Simulation summary

According to r2SCAN, the bound vacancy–helium pair in Mo [Im-3m] (remark: not checked against measurements) has a log₁₀(N_vac/N_host) for a trapped He fraction of 0.5 at T = 100 °C of -49.1, a log₁₀(N_vac/N_host) for a trapped He fraction of 0.5 at T = 400 °C of -26.9 and a log₁₀(N_vac/N_host) for a trapped He fraction of 0.5 at T = 800 °C of -16.7.
At the PBEsol on rescaled r2SCAN geometries level, He bound to the N vacancy in TaN [P-6m2] (remark: not checked against measurements) shows a log₁₀(N_vac/N_host) for a trapped He fraction of 0.5 at T = 100 °C of -23.1, a log₁₀(N_vac/N_host) for a trapped He fraction of 0.5 at T = 400 °C of -13.4 and a log₁₀(N_vac/N_host) for a trapped He fraction of 0.5 at T = 800 °C of -8.9.
According to RPBE on rescaled r2SCAN geometries, He bound to the Al vacancy in AlRu [Pm-3m] (remark: not checked against measurements; the lone vacancy reconstructs, with one Ru atom moved from its own site to a site of Al) has a log₁₀(N_vac/N_host) for a trapped He fraction of 0.5 at T = 100 °C of -40.5, a log₁₀(N_vac/N_host) for a trapped He fraction of 0.5 at T = 400 °C of -22.4 and a log₁₀(N_vac/N_host) for a trapped He fraction of 0.5 at T = 800 °C of -14.0.
At the r2SCAN level, He trapped at a vacancy in Rh [Fm-3m] (remark: not checked against measurements) shows a log₁₀(N_vac/N_host) for a trapped He fraction of 0.5 at T = 100 °C of -47.6, a log₁₀(N_vac/N_host) for a trapped He fraction of 0.5 at T = 400 °C of -26.1 and a log₁₀(N_vac/N_host) for a trapped He fraction of 0.5 at T = 800 °C of -16.0.